Q: What does r²SCAN on HSE06 geometries give for the F_O–La_Hf pair in monoclinic HfO2 (charge -1, spin 1/2, on the O site with 3 Hf at a mean 2.08 Å, about C1 symmetry, nucleus: Hf with 7 O at 2.05 to 2.23 Å, 3.36 Å from the atom with the most spin) (remark: hardly checked against measurements for such a metal; this charge is never the stable one; the orbital term is left out, and may be large; the isotropic part lacks core polarization)?
A: The isotropic ¹⁷⁷Hf hyperfine coupling a is 13.5 MHz and the axial ¹⁷⁷Hf hyperfine coupling b (A∥ = a + 2b) is -0.90 MHz.